DFT results

We ran HSE on Mn on Zr's site in monoclinic ZrO2 [P21/c] (charge +1, spin 2, about C1 symmetry, nucleus: O with 3 Zr at 2.05 to 2.19 Å, 4.1 Å from the atom with the most spin) and found that its smallest-magnitude principal value of the ¹⁷O hyperfine tensor is -0.05 MHz, its ¹⁷O A-tensor eigenvalue of intermediate magnitude is -0.12 MHz, its largest-magnitude principal value of the ¹⁷O hyperfine tensor is -4.62 MHz and its core contribution to the ¹⁷O Fermi contact term is 1.15 MHz. When a H–Ga defect pair (H<sub>i</sub>–Ga<sub>Ti</sub>) in rutile (titania) (charge -1, spin 1/2, about C1 symmetry, nucleus: O with 3 Ti at 1.86 to 2.04 Å, 2.04 Å from the atom with the most spin) is calculated with HSE, the smallest-magnitude principal value of the ¹⁷O hyperfine tensor is 0.36 MHz, the ¹⁷O A-tensor eigenvalue of intermediate magnitude is 7.73 MHz, the largest-magnitude principal value of the ¹⁷O hyperfine tensor is 9.63 MHz and the core contribution to the ¹⁷O Fermi contact term is -1.10 MHz. We ran HSE on a F–Al defect pair (FO–AlTi) in tetragonal STO [No. 140] (charge +1, spin 1/2, on the O site with 4 Sr and 2 Ti at a mean 2.49 Å, about C1 symmetry, nucleus: O with 1 Al at 1.87 Å, 1 Ti at 2.18 Å and 3 Sr at 2.72 to 2.82 Å, with the most spin, mean of 2 alike) (remark: some of the distortion may be the host's own) and found that its smallest-magnitude principal value of the ¹⁷O hyperfine tensor is 29.2 MHz, its ¹⁷O A-tensor eigenvalue of intermediate magnitude is 29.8 MHz, its largest-magnitude principal value of the ¹⁷O hyperfine tensor is -189 MHz and its core contribution to the ¹⁷O Fermi contact term is 62.6 MHz. When a Ta–Mg defect pair (TaHf–MgHf) in o-hafnia [No. 29] (charge -2, spin 1/2, about C1 symmetry, nucleus: O with 3 Hf at 2.11 to 2.20 Å and 1 Ta at 2.24 Å, 2.24 Å from the atom with the most spin) is calculated with HSE (remark: the electron may be partly the host's own), the smallest-magnitude principal value of the ¹⁷O hyperfine tensor is 2.99 MHz, the ¹⁷O A-tensor eigenvalue of intermediate magnitude is 4.37 MHz, the largest-magnitude principal value of the ¹⁷O hyperfine tensor is -8.09 MHz and the core contribution to the ¹⁷O Fermi contact term is 1.92 MHz. When a vacancy–Hf defect pair (VO–HfAl) in sapphire (aluminum oxide) (charge -1, spin 1, about C1 symmetry, nucleus: O with 4 Al at 1.82 to 1.97 Å, 3.15 Å from the atom with the most spin) is calculated with HSE (remark: the ground state is unsure), the smallest-magnitude principal value of the ¹⁷O hyperfine tensor is -22.3 MHz, the ¹⁷O A-tensor eigenvalue of intermediate magnitude is -22.4 MHz, the largest-magnitude principal value of the ¹⁷O hyperfine tensor is -31.5 MHz and the core contribution to the ¹⁷O Fermi contact term is 1.97 MHz. When Si on Hf's site next to interstitial H in HfSiO4 [I41/amd] (charge +2, spin 1/2, about C1 symmetry, nucleus: O with 1 Si at 1.64 Å and 2 Hf at 2.16 to 2.23 Å, 2.5 Å from the atom with the most spin) is calculated with HSE, the smallest-magnitude principal value of the ¹⁷O hyperfine tensor is -0.10 MHz, the ¹⁷O A-tensor eigenvalue of intermediate magnitude is 0.55 MHz, the largest-magnitude principal value of the ¹⁷O hyperfine tensor is -62.8 MHz and the core contribution to the ¹⁷O Fermi contact term is 17.5 MHz. When a Cu–Hf defect pair (Cu<sub>i</sub>–Hf<sub>Si</sub>) in low quartz (silicon dioxide) (charge 0, spin 1/2, about C1 symmetry, nucleus: O with 1 Si at 1.59 Å and 1 Hf at 1.98 Å, 2.56 Å from the atom with the most spin) is calculated with HSE (remark: this charge is never the stable one), the smallest-magnitude principal value of the ¹⁷O hyperfine tensor is -30.3 MHz, the ¹⁷O A-tensor eigenvalue of intermediate magnitude is -31.0 MHz, the largest-magnitude principal value of the ¹⁷O hyperfine tensor is -73.8 MHz and the core contribution to the ¹⁷O Fermi contact term is 11.3 MHz. When a Ge–C defect pair (GeGa–CO) in β-gallium(III) oxide [No. 12] (charge 0, spin 1/2, on the Ga site with 4 O at a mean 1.84 Å and the O site with 3 Ga at a mean 1.87 Å, about C1 symmetry, nucleus: O with 1 Ge at 1.81 Å and 3 Ga at 2.03 to 2.22 Å, 2.96 Å from the atom with the most spin) is calculated with HSE, the smallest-magnitude principal value of the ¹⁷O hyperfine tensor is -4.47 MHz, the ¹⁷O A-tensor eigenvalue of intermediate magnitude is -4.66 MHz, the largest-magnitude principal value of the ¹⁷O hyperfine tensor is -10.4 MHz and the core contribution to the ¹⁷O Fermi contact term is 1.19 MHz. We ran HSE on a Ti–Al defect pair (TiMg–AlMg) in magnesia (charge +1, spin 1, about C2v symmetry, nucleus: O with 1 Al at 1.96 Å, 4 Mg at 2.08 to 2.30 Å and 1 Ti at 2.16 Å, 2.16 Å from the atom with the most spin, mean of 2 alike) and found that its smallest-magnitude principal value of the ¹⁷O hyperfine tensor is -0.60 MHz, its ¹⁷O A-tensor eigenvalue of intermediate magnitude is 1.41 MHz, its largest-magnitude principal value of the ¹⁷O hyperfine tensor is 3.55 MHz and its core contribution to the ¹⁷O Fermi contact term is 0.73 MHz. We ran HSE on Al on Y's site next to N on O's site in cubic Y2O3 [Ia-3] (charge +2, spin 1/2, on the Y site with 6 O at a mean 2.28 Å, about C1 symmetry, nucleus: O with 4 Y at 2.24 to 2.34 Å, 3.07 Å from the atom with the most spin) and found that its smallest-magnitude principal value of the ¹⁷O hyperfine tensor is -0.84 MHz, its ¹⁷O A-tensor eigenvalue of intermediate magnitude is -0.97 MHz, its largest-magnitude principal value of the ¹⁷O hyperfine tensor is -6.09 MHz and its core contribution to the ¹⁷O Fermi contact term is 1.21 MHz. When a W substitutional on Ga (WGa) in IGZO [No. 10] (Ga and Zn ordered in rows, charge +2, spin 1/2, about Cs symmetry, nucleus: O with 1 W at 1.93 Å and 3 In at 2.29 to 2.32 Å, 1.93 Å from the atom with the most spin) is calculated with HSE (remark: sensitive to the k-mesh), the smallest-magnitude principal value of the ¹⁷O hyperfine tensor is 6.48 MHz, the ¹⁷O A-tensor eigenvalue of intermediate magnitude is 8.22 MHz, the largest-magnitude principal value of the ¹⁷O hyperfine tensor is -20.7 MHz and the core contribution to the ¹⁷O Fermi contact term is 5.15 MHz. We ran HSE on a vacancy–F defect pair (VO–FO) in hexagonal lanthana (charge -2, spin 3/2, on the O site with 6 La at a mean 2.73 Å and the O site with 4 La at a mean 2.39 Å, about Cs symmetry, nucleus: O with 4 La at 2.35 to 2.46 Å, 5.98 Å from the atom with the most spin) (remark: the ground state is unsure) and found that its smallest-magnitude principal value of the ¹⁷O hyperfine tensor is -2.35 MHz, its ¹⁷O A-tensor eigenvalue of intermediate magnitude is -2.38 MHz, its largest-magnitude principal value of the ¹⁷O hyperfine tensor is -3.16 MHz and its core contribution to the ¹⁷O Fermi contact term is 0.14 MHz.